Simulation summary

* MoRuPt4Si6 (Pm), +1.12% shear strain between [010] and [001]: RPBE DOS within ~0.4 eV of EF 0.289 states/eV per atom
* Fe (I4/mmm), +2% biaxial strain in the (001) plane: vdW-DF-C09 DOS within ~0.4 eV of EF 1.435 states/eV per atom, maximum site-projected spin moment 1.434 μB; vs expt.: unstrained Fe (fcc, Fm-3m): ordered moment = 0.7 μB (for Fe, metastable fcc phase)
* MoCoAl₁₀ (R-3), -0.5% uniaxial strain along [1-100]: DFT (LDA) DOS within ~0.4 eV of EF 0.457 states/eV per atom, total energy per atom referenced to zero strain 0.121 meV per atom, applied uniaxial stress (σ > 0 for tension) -0.519 GPa
* Hf₃Mo₃C₂N₄ (P-3m1): DFT-PBE DOS within ~0.4 eV of EF 0.445 states/eV per atom
* Mo6C5 (C2/m), +3% uniaxial strain along [100]: vdW-DF-cx DOS within ~0.4 eV of EF 0.595 states/eV per atom
* Zr₂Pt₂SSe₇ (P3m1): GFN1-xTB (tight binding) (remark: doubtful: it relaxed to a cell whose proportions differ from the given one's by over 8%) DOS within ~0.4 eV of EF 0.529 states/eV per atom
* Ta₃Zr₅Si₈ (Pmm2): DFT-PBEsol DOS within ~0.4 eV of EF 0.522 states/eV per atom
* ZrTiSiGe (Pm), +1.6% uniaxial strain along [010]: DFT-PBE DOS within ~0.4 eV of EF 0.407 states/eV per atom
* TaSnS₄ (P-3m1): r2SCAN+D3(BJ) (remark: doubtful) DOS within ~0.4 eV of EF 0.353 states/eV per atom
* Au₄Ag₂Pd₃Sb₃ (P3m1): vdW-DF DOS within ~0.4 eV of EF 0.492 states/eV per atom
* SnSi₅C₂Ge₄ (Cm), +2.4% uniaxial strain along [100], other dimensions held: DFT-PBE DOS within ~0.4 eV of EF 0.071 states/eV per atom, total energy per atom referenced to zero strain 5.120 meV per atom, applied uniaxial stress (σ > 0 for tension) 3.691 GPa
* CoNi₃Si₈ (P4/mmm): revTPSS DOS within ~0.4 eV of EF 0.208 states/eV per atom